Simulation summary

Q: What does PET-OMAD-S (machine-learned potential) give for Y2LuAu5 in Amm2 (remark: doubtful: the cell and its end members may not have kept one structure)?
A: The mixing energy relative to Y3Au5 and Lu3Au5 in the P-62m structure is 3.229 meV per atom.